Calculations on MgCu2SiS4 [Pmn21] ((001) biaxial strain, ε = +1%) with r²SCAN yield an energy relative to the unstrained cell of 1.692 meV/atom and a mean in-plane stress, positive in tension of 1.445 GPa.
With PBEsol, we obtain for Ni2CuAl3 [P-3m1] (lattice parameters set to Pd2CuAl3 values) a mean distance to the nearest neighbour of 2.573 Å and a mean distance from the Ni site to its 8 nearest neighbours of 2.606 Å.
With TASK, we obtain for ZnWO4 [P2/c] (uniaxially strained by +2% along [010], zero transverse strain) a theoretical band gap of 3.8 eV.
With r²SCAN, we obtain for NiCuAl2 [P3m1] a theoretical band gap of 0.0 eV.
Calculations on ScGe2GaSeS4 [Cm] (lattice parameters set to ScGe2SbSeS4 values) with PBEsol yield a mean distance to the nearest neighbour of 2.466 Å and a mean distance from the Ga site to its 6 nearest neighbours of 2.648 Å.
Calculations on GePb2 [P3m1] with HISS yield a volume of 34 Å³ per atom.
Experimentally, unstrained Pt3In (Cu3Au type, Pm-3m) has a band gap of 0 eV (a metal, no gap). Calculations on L12 Pt3In [Pm-3m] ((111) biaxial strain, ε = +1.6%) with PBEsol yield a theoretical band gap of 0.0 eV.
With TM, we obtain for TaNb2Au6Ga3 [Cmmm] a density of states within about 0.4 eV of the Fermi level of 0.518 states/eV per atom.